Computed values

Task: estimate the HSE06 result for PbICl (space group R3̄m).
Answer: calculated E_gap 3.2 eV